r²SCAN+rVV10 predicts that Sc2InS (R3m) (remark: doubtful: it includes the strain energy of another functional's geometry) has a formation energy from the elements of -1.3 eV per atom.
PET-OMAD-S (machine-learned potential) gives Al2In2NPAs2 (C2) a formation energy from the elements of -0.3 eV per atom.
r²SCAN+D3(BJ) gives AsTe₂ (R3̄m) a formation energy from the elements of 0.1 eV per atom.
BEEF-vdW predicts that Ba6Bi3O2 (I4/mmm) has a formation energy from the elements of -1.6 eV per atom.
MACE-MPA-0+D3(BJ) (machine-learned potential) gives ordered HfS₁.₅Se₀.₅ (Cm) (remark: doubtful: it relaxed to a cell whose proportions differ from the given one's by over 8%) a formation energy from the elements of -1.2 eV per atom.
HSE06+D3(BJ) predicts that C₂H₃N₅O₂ (P2₁2₁2₁) (remark: doubtful: it includes the strain energy of another functional's geometry) has a formation energy from the elements of 0.1 eV per atom.
r²SCAN predicts that In₅AlP₅Bi (P3m1) has a formation energy from the elements of -0.3 eV per atom.
OFR2 predicts that GaNiPdAu (Pmmm) has a formation energy from the elements of -0.3 eV per atom.
PET-OMat-S (machine-learned potential) predicts that AuFe₂Ta₃ (P4/mmm) has a formation energy from the elements of -0.1 eV per atom.
mBEEF predicts that InSbF₆ (R3̄) has a formation energy from the elements of -2.4 eV per atom.
LAK gives Cr₅Mo₃ (P4/mmm) (remark: doubtful: it includes the strain energy of another functional's geometry) a formation energy from the elements of 0.5 eV per atom.
r²SCAN predicts that PbSnMgSe3 (I4mm) has a formation energy from the elements of -0.8 eV per atom.
SCAN gives Sn₃Pb₄S₇ (Imm2) (remark: doubtful: it includes the strain energy of another functional's geometry) a formation energy from the elements of -0.5 eV per atom.
r²SCAN+rVV10 gives Pd₂TiZrSi₂ (I4̄) (remark: doubtful: it includes the strain energy of another functional's geometry) a formation energy from the elements of -0.2 eV per atom.
LDA gives GaPtTi (P6₃/mmc) (remark: doubtful: it includes the strain energy of another functional's geometry) a formation energy from the elements of -0.9 eV per atom.
HSE06 gives ordered In₀.₄Ga₀.₆P (Cm) a formation energy from the elements of -0.4 eV per atom.